[PET-OMat-S (machine-learned potential)] tetragonal copper zinc tin sulfide (I-42m), ε_[100] = +0.75%, uniaxial: lowest zone-center optical phonon frequency (negative if imaginary) = 72.80 1/cm
[HSE06+D3(BJ)] VZrPtS6 (P3m1): electronic density of states near the Fermi level (within about 0.2 eV) = 0.046 states/eV per atom, spin polarization near E_F = 45.55 %, C11 = 109.4 GPa, C12 = 97.19 GPa, C13 = 25.55 GPa, C33 = 50.09 GPa
[HSE06 hybrid DFT] In2Ga2AsSb3 (P-4m2): calculated minimum direct band gap = 0.258 eV, VRH shear modulus G = 30.11 GPa, Hill-averaged Young's modulus = 75.57 GPa, C11 = 96.81 GPa, C12 = 19.72 GPa, C13 = 37.35 GPa
[r2SCAN meta-GGA] cubic AgF6Rb2Rh (Fm-3m), in the unit cell of Cs2AgRhF6: lowest zone-center optical phonon frequency (negative if imaginary) = 31.66 1/cm, ⟨ε_∞⟩ = 2.916, directionally averaged long-wavelength refractive index = 1.708, optical birefringence (extraordinary minus ordinary) = 0.000